Calculated properties

At the HSE06 level, a Ru-for-Hf substitution (RuHf) in monoclinic hafnium oxide (net magnetization 2 μB (q = 0), 1 μB (q = -1)) (remark: such values missed their lab check) shows a reorganization energy in charge state 0, from the optimized geometry of charge state -1 of 0.84 eV, a mean number of phonons emitted (Huang–Rhys factor) on relaxing in charge state 0 from the charge -1 geometry of 15, an effective mode energy in charge state 0, one-dimensional 0/-1 configuration coordinate of 46 meV, a reorganization energy in charge state -1, from the optimized geometry of charge state 0 of 0.86 eV, a mean number of phonons emitted (Huang–Rhys factor) on relaxing in charge state -1 from the charge 0 geometry of 16 and an effective mode energy in charge state -1, one-dimensional 0/-1 configuration coordinate of 46 meV.